Task: estimate the GGA-PBEsol result for the neutral Al self-interstitial in GaAlN2 in P3m1 (biaxially strained by +1.6% in the (0001) plane, supercell of 32 atoms, pure-element chemical potentials).
Answer: defect formation enthalpy ΔHf 8.22 eV